First-principles data

According to DFT (r2SCAN), ZrTcAs in P-62m has a mass density of 8.78 g cm⁻³, a ΔE vs. competing phases of 11 meV atom⁻¹, a cohesive energy per atom of 5.83 eV/atom and a DOS at EF of 0.62 per eV per atom.